Zr substitutional at the Mo site of freestanding single-layer 2H-MoS₂ by dielectric-dependent range-separated hybrid r²SCAN (remark: such values missed their lab check) -> transition level above valence band (-1/-2) 2.12 eV, transition level below conduction band (-1/-2) 0.63 eV, transition level relative to the vacuum level (-1/-2) -4.53 eV
tetragonal Al₃Zr (zirconium trialuminide) [No. 139], Zr randomly substituted for Al, Al3Zr-type structure, defects on 4% of Al positions, 2.9 per 100 lattice sites overall by PBEsol -> shortest distance from Zr to the nearest Zr 2.90 Å, shortest distance from Zr to the nearest Al 2.74 Å, shortest distance from Al to the nearest Al 2.73 Å
orthorhombic Ge₅Ti₆ [No. 72], r²SCAN geometry, c < a < b setting by PBEsol + Boltzmann transport with a constant relaxation time (remark: the same calculation in r2SCAN missed its lab check on Hall coefficients for a constant mean free path; the mean Hall coefficient's sign depends on the scattering that is assumed; so anisotropic that a polycrystal's value can lie far from the mean) -> ordinary weak-field Hall coefficient at 295 K (negative if electron-like) (field along a) 7.97 ×10⁻¹⁰ m³/C, ordinary weak-field Hall coefficient at 295 K (negative if electron-like) (field along b) -0.707 ×10⁻¹⁰ m³/C, ordinary weak-field Hall coefficient at 295 K (negative if electron-like) (field along c) 0.294 ×10⁻¹⁰ m³/C, ordinary weak-field Hall coefficient at 295 K (negative if electron-like) (averaged over directions) 2.52 ×10⁻¹⁰ m³/C
Mn–Pb pair (neutral atoms, isolated), lowest-energy state found, zero impact parameter, as a function of c.m. collision energy by scalar-relativistic PBE0 (remark: not checked against measurements; lacks spin-orbit coupling, which matters here) -> distance of closest approach (at 1 eV) 2.060 Å, distance of closest approach (at 3 eV) 1.931 Å, distance of closest approach (at 10 eV) 1.708 Å, distance of closest approach (at 30 eV) 1.456 Å, distance of closest approach (at 100 eV) 1.159 Å
w-AlN with 25% Sc on the cation sublattice, ordered as complete columns parallel to c, no external stress, supercell composition Al₃₆Sc₁₂N₄₈, one polar domain by HSE06 -> elastic constant C11 333 GPa, elastic constant C12 151 GPa, elastic constant C13 127 GPa, elastic constant C33 258 GPa, elastic constant C44 109 GPa
m-hafnium(IV) oxide, point defect Nᵢ, charge +2, C1 symmetry, local vibrational mode: the highest of 2 by r2SCAN (remark: its lab check passed, but had no case like this) -> harmonic wavenumber 1090 cm-1, harmonic wavenumber (¹⁵N in place of ¹⁴N at the defect's N) 1067 cm-1
gas-phase ligand exchange ScCp2Cl + AlH3 → ScHCp2 + AlH2Cl by ωB97X-D3(BJ) -> Sc-H distance (new bond in the first product) 1.82 Å, Sc-H Mayer bond order (new bond in the first product) 0.96, Hirshfeld charge on the Sc in the first product 0.40 e, Al-Cl distance (new bond in the second product) 2.10 Å, Al-Cl Mayer bond order (new bond in the second product) 1.18, Hirshfeld charge on the Al in the second product 0.52 e
BaF₂ surface with (111) orientation, reaction Ba* + F* + HI(g) → BaI* + HF(g) at a top Ba atom (originally bonded to 7 F), in-plane supercell area: 1.48 nm2 by ωB97M-V//r²SCAN+rVV10 (remark: not checked against measurements) -> reaction energy of the ligand's uptake -0.42 eV
amorphous indium gallium zinc oxide with an atomic ratio of In:Ga:Zn = 4:2:3, Ga atom (bonded to 4 O at 1.81 to 1.90 Å), defect-free quenched configuration #1 by r2SCAN (remark: such values missed their lab check; a learned potential made the glass; the sign means little, as η is near 1) -> quadrupole coupling C_Q of ⁷¹Ga -8.4 MHz, field-gradient asymmetry η 0.90
α-tin(II) oxide, point defect P(O), at the chemical-potential limit giving the lowest formation energy, Δμ(P) = -1.46 eV, Δμ(O) = -2.93 eV (elemental references) by r²SCAN+rVV10 with HSE06 band edges (remark: an unsure finite-size correction; not converged with the cell's size; not checked against measurements) -> formation energy with Fermi level at valence band top (charge -1) 3.69 eV, formation energy with Fermi level in mid gap 3.55 eV
gaseous Se(SH), name: (sulfanyl)selenium by ωB97M-V without VV10//ωB97X-D3(BJ) (remark: not checked against measurements) -> mean static electronic polarizability 7.54 Å³
SiO₂ layer on Si₀.₇₅Ge₀.₂₅(110) strained to match silicon in-plane, Si dangling bond (backed by three Si, a centre of the Pb family) near the interface, 0.9 Å into the Si0.75Ge0.25 from interface 1, total charge +1, reaction: Si-H + H in a bond of the channel → bare Si + H2 by r2SCAN (remark: one path at one site in one model; the same calculation in HSE06 missed its lab check) -> energy of the initial state relative to the neutral dangling bond alone, H2 in the gas and a hole at the valence edge of Si0.75Ge0.25 0.06 eV, energy of the transition state relative to the neutral dangling bond alone, H2 in the gas and a hole at the valence edge of Si0.75Ge0.25 0.99 eV, energy of the final state relative to the neutral dangling bond alone, H2 in the gas and a hole at the valence edge of Si0.75Ge0.25 0.39 eV
zinc-blende aluminium arsenide [No. 216], point defect O(As), Δμ_i = 0 for all elements, relative to the elemental phases by HSE06 (remark: not checked against measurements) -> formation energy with Fermi level in mid gap -1.21 eV, most stable charge with Fermi level in mid gap 1 e, formation energy with Fermi level at valence band top (charge +1) -2.26 eV, formation energy with Fermi level at valence band top (charge 0) -0.86 eV, formation energy with Fermi level at valence band top (charge -1) 0.55 eV
the second intermediate in the aqueous cleavage of the Al-O bond of AlF2(H2O)-OAl(OH)2(H2O) (a cluster model of Al2O3) by HF2⁻, 3 further explicit waters, etchant at 1 mol/L, a path on which the metal first binds the new group; at this point: with the bond whole and a new group other than water on the metal by B3LYP-D4/C-PCM -> Al-O distance (bond to the leaving group) 1.983 Å
a-SiCN:H with 39 at.% H (modeled as Si₃₆N₂₂C₂₈H₅₄), reaction Si-CH3 + H2O → Si-OH + CH4 of one molecule with one Si-CH3 bond, a single 1.87 Å bond, picked for its low TS energy, between the attacked Si (bound to 2 N, 2 C) and the leaving C (bound to 3 H, 1 Si, angles to the bond 109°, 110°, 114°) by r²SCAN on r²SCAN+rVV10 geometries (remark: the same calculation in r2SCAN+rVV10 missed its lab check on reaction energies; the glass is a bond-switching model) -> reaction energy (from the free gas and the empty glass, with the by-product removed to the gas, negative if favourable) -1.56 eV
gas-phase reaction HfCpCl3 + Si(O)(OSiH3)2 → Hf(OSi(OSiH3)2(cyclo[CHCHCHCHCH]))Cl3, second reactant: a molecular model of a silanone, which is an Si=O; surface modeled: silica by collision theory for hard spheres 5 Å across (remark: not checked against measurements; no saddle was found, and the real rate may be far lower) -> log10 of an upper bound on the rate constant in cm³ molecule⁻¹ s⁻¹ (100 °C, high-pressure limit) -9.7, log10 of an upper bound on the rate constant in cm³ molecule⁻¹ s⁻¹ (200 °C, high-pressure limit) -9.6, log10 of an upper bound on the rate constant in cm³ molecule⁻¹ s⁻¹ (300 °C, high-pressure limit) -9.6, log10 of an upper bound on the rate constant in cm³ molecule⁻¹ s⁻¹ (400 °C, high-pressure limit) -9.5
c-elemental silicon, As(Si)-Zn(Si), charge 0, spin 1/2, about Cs symmetry, nucleus: Si with 4 Si at 2.36 to 2.37 Å, 3.83 Å from the atom with the most spin, mean of 2 alike by PBEsol on HSE06 geometries (remark: the isotropic part lacks core polarization) -> isotropic ²⁹Si hyperfine coupling a -9.30 MHz, axial ²⁹Si hyperfine coupling b (A∥ = a + 2b) -3.59 MHz
amorphous Al₂O₃ with 7.2 OH groups/nm², surface Al atom (bonded to 5 O, and to Cl of the adsorbate; 2.0 Å below the adsorbate-free surface's top heavy atom) beside intact adsorbed HfCl4, adsorbed at a surface density of 0.90 × 10¹⁴ per cm² by r²SCAN on r²SCAN+rVV10 geometries (remark: one small patch, and a learned potential made the glass; the surface is metastable, as it has a lower form; a bond of the surface opens) -> Bader charge of Al (ground state) 2.50 e, Bader charge of Al (with the core hole, counting its charge) 2.90 e
dissociation of adsorbed SiH₂Cl₂ into adsorbed SiHCl₂ and H on the Ni/Si-terminated NiSi(111) surface by harmonic transition-state theory on rev-vdW-DF2 (remark: this method missed its lab check on barriers) -> log10 of the forward rate constant in s⁻¹ (200 °C) 9.8, log10 of the forward rate constant in s⁻¹ (300 °C) 10.1, log10 of the forward rate constant in s⁻¹ (400 °C) 10.3, log10 of the backward rate constant in s⁻¹ (300 °C, per site at unit coverages) -0.3, log10 of the reaction probability per collision from the gas (300 °C) -2.4
Si on the Hf sublattice at the 180° domain boundary on (010) in polar orthorhombic HfO₂ (Pca2_1, No. 29), tetragonal mode preserved across the wall, polar layers in registry, charge state 0, defect at (0, 0, 0) in the nonpolar parent cell, one defect per 53 Å² of wall, wall motion with O remaining inside its cation tetrahedron by LDA on r²SCAN+rVV10 geometries (remark: not checked against measurements) -> barrier for the same area of wall without the defect 0.191 eV
InGaZnO₄ (amorphous, bare surface), surface O atom (bonded to Ga, and to Si of the adsorbate; 0.4 Å above the adsorbate-free surface's top heavy atom) beside reacted trisilylamine (split into H8NSi3 (on O and Zn) and H (on Ga)), adsorbed at a surface density of 0.86 × 10¹⁴ per cm² by r²SCAN+rVV10 (remark: one small patch, and a learned potential made the glass; other products may be lower) -> bond length O-Ga 1.82 Å, bond length O-Si (to the adsorbate) 1.59 Å
the reaction Sc(CH3)I2* → ScI2* + CH3* on Al/Sc-terminated Al3Sc(111) by r²SCAN+rVV10//rev-vdW-DF2 (remark: the same calculation in rev-vdW-DF2 missed its lab check) -> activation barrier from the adsorbed reactant 0.63 eV
monoclinic ZrO₂(-111) hydroxylated to 4.5 bridged OH groups/nm², O atom (bonded to C, and to Zr of the surface; accepting an H bond from O) of intact adsorbed hexafluoroacetylacetone (enol), adsorbed at a surface density of 0.75 × 10¹⁴ per cm² by PBEsol ΔSCF on r²SCAN+rVV10 geometries (remark: its lab check passed, but had no case like this; at best metastable, as a reacted form is lower; a bond of the surface opens) -> core-level O 1s binding energy (from the vacuum level of the adsorbate-free surface, calibrated to one measured line) 536.34 eV, core-level O 1s binding-energy shift (relative to the substrate's own line) 1.51 eV
BeO [P63mc], slip by 1/3[-1-123] on (11-22), between atomic planes 0.86 Å apart by PBEsol on r²SCAN geometries (remark: not checked against measurements) -> unstable stacking fault energy (relaxed only along the normal) 3228 mJ/m²